{"compound": "Bi(0001) on Sn-ended CaSnO3(010) (orthorhombic perovskite structure)", "method": "r2SCAN+rVV10 with HSE06 band edges", "Schottky barrier Φn [eV]": 1.53}
{"compound": "Al0.1875Ga0.8125N/In0.25Al0.75N on GaN(10−10)", "method": "HSE06 + spin-orbit coupling", "remark": "this method failed a lab check: barrier for holes", "VBO (Al0.1875Ga0.8125N − In0.25Al0.75N) [eV]": 0.180}
{"compound": "I4/mmm Gd2BiO2(001) on I41/a SrZnF4(001)", "method": "r2SCAN+rVV10", "minimum distance across the interface d_min [Å]": 2.29, "dipole-induced potential shift at the interface [eV]": -0.403}
{"compound": "trigonal praseodymium oxysulfide (0001) covered by hexagonal rhenium(0001)", "method": "r2SCAN+rVV10 with HSE06 band edges", "remark": "this method failed a lab check: a barrier's change between two metals on one substrate; 4f levels left out", "Schottky barrier Φn [eV]": 1.40, "Schottky barrier Φp [eV]": 2.47}
{"compound": "cubic calcium(111) on top of antifluorite beryllium carbide (111)", "method": "r2SCAN+rVV10", "minimum distance across the interface d_min [Å]": 2.88, "dipole-induced potential shift at the interface [eV]": 0.530}
{"compound": "cubic HfPdSn(110) on top of tetragonal copper indium sulfide (110)", "method": "r2SCAN+rVV10", "work of separation W_sep [J m-2]": 1.80, "minimum distance across the interface d_min [Å]": 2.43, "dipole-induced potential shift at the interface [eV]": -0.465}
{"compound": "cubic YPt3(110) on top of cubic yttrium nitride (100)", "method": "r2SCAN+rVV10", "remark": "this method failed a lab check: work of separation", "work of separation W_sep [J m-2]": 2.51}
{"compound": "zinc(0001)/Ti-terminated Ti2GaC(0001) (211 MAX structure) interface", "method": "r2SCAN+rVV10", "work of separation W_sep [J m-2]": 3.61, "wetting angle [degrees]": 0, "interface spacing [Å]": 2.25}
{"compound": "orthorhombic tin monosulfide (100) on top of orthorhombic indium(I) iodide (001)", "method": "r2SCAN+rVV10", "work of separation W_sep [J m-2]": 0.357, "minimum distance across the interface d_min [Å]": 3.28, "dipole-induced potential shift at the interface [eV]": -0.308}
{"compound": "Ni2Si on Ge(111)", "method": "r2SCAN with HSE06 band edges", "Schottky barrier Φn [eV]": 0.543, "Schottky barrier Φp [eV]": 0.110}
{"compound": "copper(001)/K-terminated potassium magnesium fluoride (001) (cubic perovskite structure) interface", "method": "r2SCAN+rVV10", "remark": "this method failed a lab check: a work of adhesion's change between two substrates", "work of separation W_sep [J m-2]": 0.310, "adhesion work (no more than twice the surface energy of the metal) [J m-2]": 0.308, "wetting angle [degrees]": 148}
{"compound": "cubic SiC2N4(100) on top of rhombohedral Ga3PO7(11-20)", "method": "r2SCAN+rVV10", "minimum distance across the interface d_min [Å]": 1.66}
{"compound": "tin diselenide/bismuth selenide bilayer", "method": "r2SCAN+rVV10 with HSE06 band edges", "CBO (SnSe2 − Bi2Se3) [eV]": 0.362}
{"compound": "single-layer zirconium nitride chloride/vanadium diselenide", "method": "r2SCAN+rVV10", "unrelaxed work of separation W_sep [J m-2]": 0.240, "interface distance d [Å]": 3.39, "contact work function [eV]": 5.23, "VL shift on addition of the two-dimensional layer [eV]": -0.0928}
{"compound": "perovskite gadolinium scandate (110)/trigonal germanium dioxide (10-10)", "method": "r2SCAN+rVV10 with HSE06 band edges", "remark": "4f levels left out", "VBO (GdScO3 − GeO2) [eV]": 1.85, "CBO (GdScO3 − GeO2) [eV]": 2.70}
{"compound": "Fm-3m Pt(100) on P43212 Cu2S(101)", "method": "r2SCAN+rVV10", "remark": "this method failed a lab check: work of separation", "work of separation W_sep [J m-2]": 2.82}